Compound & Space group & System & Functional & Remark & Surface energy γ [J/m^2] \\
\hline
2H delafossite silver aluminum oxide (10$\bar{1}$0) surface & - & slab thickness = 5.0 Å & SG4 & doubtful: it includes the strain energy of another functional's geometry & 0.9 \\
MgPd$_5$Ag$_4$ (101) surface & P4/mmm, no. 123 & slab thickness = 12.3 Å & PBEsol & - & 1.6 \\
MnNi$_2$ (001) surface & I4$_1$/amd, no. 141 & slab thickness = 21.5 Å & HSE06 & doubtful: it includes the strain energy of another functional's geometry & 1.3 \\
La$_3$RhNi$_2$Sn$_3$ (10$\bar{1}$0) surface & P$\bar{6}$2m, no. 189 & slab thickness = 19.2 Å & PBEsol & - & 1.2 \\
Zr$_2$TaSi$_2$ (100) surface & P4/mbm, no. 127 & slab thickness = 6.8 Å & r2SCAN+SOC & doubtful: it includes the strain energy of another functional's geometry & 2.7 \\
Ag4Al5 & P-1 & (010) surface, 8.5 Å film & HSE06 & doubtful: it includes the strain energy of another functional's geometry & 0.9 \\
Pt5Ge & C2/m & (110) surface, 4.5 Å film & PET-MAD-S 1.6 (machine-learned potential) & - & 1.6 \\
RhAsS & Pmn21 & (100) surface, 9.1 Å film & r²SCAN & - & 1.5 \\
V$_2$WSi$_2$ (100) surface & P4/mbm, no. 127 & slab thickness = 12.9 Å & N12 & doubtful: it includes the strain energy of another functional's geometry & 2.9 \\
BaCd & Pm-3m & (110) surface, 8.8 Å film & HSE06 & doubtful: it includes the strain energy of another functional's geometry & 0.4 \\
YbRu2Ge2 & I4/mmm & (100) surface, 4.2 Å film & PBEsol & - & 1.9 \\
SrMg$_2$F$_6$ (11$\bar{2}$0) surface & P$\bar{3}$1m, no. 162 & slab thickness = 10.5 Å & PBEsol & - & 0.7 \\
ordered Cd$_{0.75}$Zn$_{0.25}$Se$_{0.75}$Te$_{0.25}$ (010) surface & Cm, no. 8 & slab thickness = 6.4 Å & HSE06 & - & 0.3 \\
TiVO4 & Pmc21 & (110) surface, 10.4 Å film & PBEsol & - & 0.4 \\
FeCoPt$_4$Ni$_2$ (100) surface & I4/mmm, no. 139 & slab thickness = 3.8 Å & MACE-MPA-0 (machine-learned potential) & - & 2.0 \\
SrCu$_2$Si$_2$ (100) surface & I4/mmm, no. 139 & slab thickness = 6.2 Å & r²SCAN & - & 1.2 \\
Al$_2$NP (110) surface & Pmc2$_1$, no. 26 & slab thickness = 12.0 Å & HSE06 & - & 0.9 \\
Mo$_2$CoNi$_2$Si$_4$ (10$\bar{1}$0) surface & P$\bar{3}$m1, no. 164 & slab thickness = 6.5 Å & PBEsol & - & 2.1 \\
Ti$_4$SiBi$_2$ (101) surface & I4/mcm, no. 140 & slab thickness = 11.1 Å & r²SCAN & - & 1.4 \\
molybdenum diphosphide (100) surface & Cmc2$_1$, no. 36 & slab thickness = 7.8 Å & HSE06 & doubtful: it includes the strain energy of another functional's geometry & 2.6 \\
TiTaSb (100) surface & I4/mmm, no. 139 & slab thickness = 8.0 Å & PBEsol & - & 1.8 \\
MgSc$_3$Ru$_2$ (110) surface & P4/mmm, no. 123 & slab thickness = 4.5 Å & HISS & doubtful: it includes the strain energy of another functional's geometry & 1.8 \\
Y$_3$Ge$_2$ (100) surface & P4/mbm, no. 127 & slab thickness = 11.3 Å & HSE06 & doubtful: it includes the strain energy of another functional's geometry & 1.3 \\
Zn$_6$Se$_5$Te (10$\bar{1}$0) surface & P31m, no. 157 & slab thickness = 18.1 Å & HSE06 & - & 0.3 \\